With r2SCAN + spin-orbit coupling, we obtain for holes in TaNiTe$_5$ (Cmcm, No. 63) (remark: The undoped crystal's own electrons and holes change the coefficient by 10 μV/K or more up to 10²¹ per cm³ at 300 K, up to 10²¹ at 600 K and up to 10²¹ at 900 K, and the second set's often at heavier doping and lower temperature too. Those values, of which some even have their sign reversed, hang on the overlap, and on giving electrons and holes the same relaxation time. r2SCAN can close a real gap. HSE06 gives these bands no gap) a Seebeck coefficient at 900 K (doping 1e+18 per cm³) of -4 μV/K, a Seebeck coefficient at 900 K (doping 1e+19 per cm³) of -4 μV/K, a Seebeck coefficient at 900 K (doping 1e+20 per cm³) of -4 μV/K and a Seebeck coefficient at 900 K (doping 1e+21 per cm³) of -2 μV/K.
With r²SCAN, we obtain for BaSnV2O8 (P-3) an electronic permittivity of 3.52, an ionic permittivity of 7.43, a refractive index of 1.88, a birefringence of 0.037, a reflectance below the gap of 0.093 and an electronic polarisability of 20.3 Å³ per formula unit.
With r2SCAN + spin-orbit coupling, we obtain for electron transport in BaBi$_2$O$_5$ (Cmcm, No. 63) (remark: The undoped crystal's own electrons and holes change the coefficient by 10 μV/K or more up to 10²⁰ per cm³ at 300 K, up to 10²⁰ at 600 K and up to 10²¹ at 900 K, and the second set's often at heavier doping and lower temperature too. Those values hang on the overlap, and on giving electrons and holes the same relaxation time. r2SCAN can close a real gap. HSE06 gives these bands no gap) a Seebeck coefficient at 600 K (doping 1e+18 per cm³) of -13 μV/K, a Seebeck coefficient at 600 K (doping 1e+19 per cm³) of -17 μV/K, a Seebeck coefficient at 600 K (doping 1e+20 per cm³) of -50 μV/K and a Seebeck coefficient at 600 K (doping 1e+21 per cm³) of -47 μV/K.
Calculations on sulvanite-type Cu$_3$TaSe$_4$ with r²SCAN yield a highest polar longitudinal frequency of 284 cm-1.